Calculated properties

1. gaseous Zr(NMe2)2(OH)2, name: bis(dimethylamido)dihydroxozirconium: ωB97M-V//ωB97X-D3(BJ) (remark: not checked against measurements; the ion is at best metastable) adiabatic electron affinity -0.49 eV, anion vertical detachment energy 0.59 eV